DFT results

- alpha-cristobalite SiO$_2$ (101) surface, single silanol coverage 4.9 /nm², reaction O-WCl4* + GeH4 → O-WHCl3* + GeH3Cl (ligand swap with a co-reactant; following O-H* + WCl5 → O-WCl4* + HCl; the grafted W is bonded to one O and one OH of the surface), A = 1.63 nm² per surface cell: RPBE//r2SCAN+rVV10 (remark: not checked against measurements) activation energy with respect to the adsorbed reactant 0.79 eV, TS energy vs. separated reactants 0.78 eV, reverse barrier from the adsorbed products 0.52 eV
- Si(111) surface with each topmost Si atom bonded to one H atom, etch step (*Si)3Si• + ClF3(g) → (*Si)3SiF + ClF2(g) (the dangling bond taking F from ClF3), simulation cell of 1.15 nm²: r2SCAN+rVV10 (remark: this method missed its lab check on barriers; no saddle was found; semilocal DFT tends to lower or remove radicals' barriers) reaction barrier relative to the initial structure of the pathway 0.00 eV